Computed values

Task: estimate the a dielectric-dependent hybrid + spin-orbit coupling result for CaSnO3/K0.5Na0.5SbO3 on GdScO3(001).
Answer: hole barrier from the first layer into the second -0.171 eV, theoretical first layer's gap 4.95 eV and theoretical second layer's gap 2.19 eV

Task: estimate the r²SCAN+rVV10 with HSE06 band edges result for the Bi2GeO5(100) (Cmc2_1)/TiO2(112) (I4_1/amd) heterojunction.
Answer: valence offset (film less substrate) -0.168 eV and conduction offset (film less substrate) -0.228 eV

Q: What does r²SCAN+rVV10 with HSE06 band edges give for the SnO2(100) (P4_2/mnm)/Bi2S3(100) (Pnma) heterojunction?
A: The valence offset (film less substrate) is -1.77 eV and the conduction offset (film less substrate) is -0.539 eV.

Task: estimate the r²SCAN+rVV10 result for AlAsO4(0001) (P3_121) on top of GaPO4(0001) (P3_121), coincidence cell 2.
Answer: shortest distance across 1.75 Å

Q: What does r²SCAN+rVV10 give for PtTeS on MoTe2 (remark: unreliable, as it has next to no gap)?
A: The binding energy is 17.3 meV/Å², the spacing is 3.47 Å and the interface dipole is 0.490 eV.

Q: What does r²SCAN+rVV10 give for I4/mcm Mo5Ge3(101) on R-3 ZnSnF6(01-12) (remark: this method failed a lab check: work of separation)?
A: The work of separation is 1.36 J/m².

Task: estimate the HSE06 + spin-orbit coupling result for Zn0.3125Cd0.6875Se/Cd0.75Mg0.25S0.75Se0.25 on InP(001).
Answer: electron barrier from the first layer into the second 0.177 eV, hole barrier from the first layer into the second 0.596 eV, theoretical first layer's gap 1.56 eV and theoretical second layer's gap 2.33 eV

Task: estimate the DFT-r2SCAN result for rock-salt zinc monosulfide.
Answer: energy of formation -0.67 eV/atom
Experiment gives ZnS (zincblende, F-43m) a formation enthalpy of -206 kJ/mol, or -1.068 eV/atom (298.15 K).

Q: What does DFT-r2SCAN give for Zr2OsZn in Fm-3m?
A: The bulk modulus is 161 GPa.

Q: What does r²SCAN+rVV10 give for CaTiO3(001) (Pnma) on top of CuGaSe2(110) (I-42d)?
A: The work of separation is 1.08 J/m², the shortest distance across is 1.90 Å and the interface dipole is -1.44 eV.

Task: estimate the r²SCAN+rVV10 with HSE06 band edges result for the CaO(100) (Fm-3m)/Ba3GeO(010) (Pnma) heterojunction.
Answer: valence offset (film less substrate) -3.41 eV and conduction offset (film less substrate) 1.32 eV

Q: What does r²SCAN+rVV10 give for Ru(0001) in contact with zircon-structured ZrSiO4(101)?
A: The spacing is 2.20 Å.

Q: What does r²SCAN+rVV10 give for SnSe2(0001) (P-3m1) on top of CrCl3(0001) (R-3)?
A: The work of separation is 0.200 J/m², the shortest distance across is 3.50 Å and the interface dipole is -0.00438 eV.

Q: What does r²SCAN+rVV10 with HSE06 band edges give for P-3m1 MgO2H2(0001) on I41/a CaZnF4(101)?
A: The valence offset (film less substrate) is 1.59 eV and the conduction offset (film less substrate) is 0.311 eV.

Q: What does HSE06 + spin-orbit coupling give for the Ga0.875In0.125N/Ga0.375Al0.625N interface, (0001) orientation, at the in-plane lattice constant of GaN?
A: The electron barrier from the first layer into the second is 1.06 eV, the theoretical first layer's gap is 2.75 eV and the theoretical second layer's gap is 4.31 eV.

Task: estimate the r²SCAN+rVV10 result for Pm-3m SrTiO3(110) on Cmc21 ZrGeTe4(010).
Answer: work of separation 0.364 J/m², shortest distance across 2.79 Å and interface dipole 0.0809 eV

Q: What does HSE06 + spin-orbit coupling give for the Ga0.3125In0.6875As/In0.1875Al0.75Ga0.0625As0.4375Sb0.5625 interface, (001) orientation, at the in-plane lattice constant of In0.75Al0.25As?
A: The electron barrier from the first layer into the second is 1.22 eV, the hole barrier from the first layer into the second is -0.116 eV, the theoretical first layer's gap is 0.405 eV and the theoretical second layer's gap is 1.50 eV.

Q: What does r²SCAN+rVV10 give for BeAl2O4(100) (Pnma) on top of ZnCN2(100) (I-42d)?
A: The work of separation is 1.57 J/m², the shortest distance across is 1.94 Å and the interface dipole is 0.133 eV.

Task: estimate the r²SCAN+rVV10 result for ZrN(100) (Fm-3m) on top of V3S(110) (I-42m).
Answer: work of separation 3.73 J/m², shortest distance across 2.04 Å and contact potential -1.47 eV

Q: What does r²SCAN+rVV10 give for P63/mmc TaS2(0001) on Cmcm Hf3AlN(001)?
A: The work of separation is 2.76 J/m², the shortest distance across is 2.48 Å and the contact potential is 2.38 eV.

Q: What does r²SCAN+rVV10 give for ZnSnP2(110) (I-42d) on top of InGaP2(100) (P-4m2) [zincblende (110)]?
A: The work of separation is 1.88 J/m², the shortest distance across is 2.35 Å and the interface dipole is -0.103 eV.

Q: What does r²SCAN+rVV10 give for Ac(100) (Fm-3m) on top of LiF(100) (Fm-3m)?
A: The shortest distance across is 3.04 Å and the interface dipole is 1.32 eV.

Task: estimate the DFT-r2SCAN result for Be3Ir on amorphous HfO2 (remark: a learned potential made the glass; this method failed a lab check: effective work function on HfO₂).
Answer: effective work function 3.62 eV

Q: What does r²SCAN+rVV10 with HSE06 band edges give for the BaF2(110) (Fm-3m)/RbPrSe2(10-14) (R-3m) heterojunction, coincidence cell 2 (remark: 4f levels left out)?
A: The valence offset (film less substrate) is -4.98 eV and the conduction offset (film less substrate) is 1.34 eV.